Computed values

2H-aluminum nitride, O_N–Zn_Al center, charge +1, spin 1/2, about Cs symmetry, nucleus: Al with 4 N at 1.87 to 1.91 Å, 1.91 Å from the atom with the most spin, mean of 2 alike by r2SCAN on HSE06 geometries (remark: the isotropic part lacks core polarization) → isotropic ²⁷Al hyperfine coupling a -18.3 MHz, axial ²⁷Al hyperfine coupling b (A∥ = a + 2b) 0.52 MHz